{"formula": "TaNb5P6", "sg": "Imm2", "case": "+2.4% biaxial strain in the (010) plane", "xc": "DFT (PBE)", "average DOS within approximately ±0.4 eV of the Fermi level [states/eV per atom]": 0.276, "strain energy [meV per atom]": 16.89, "direction-averaged in-plane stress σ_ip (positive for tension) [GPa]": 7.060}
{"formula": "MnWO₄ (manganese tungsten oxide)", "sg": "Cmmm", "case": "spin polarisation off", "xc": "DFT (PBE)", "average DOS within approximately ±0.4 eV of the Fermi level [states/eV per atom]": 0.781}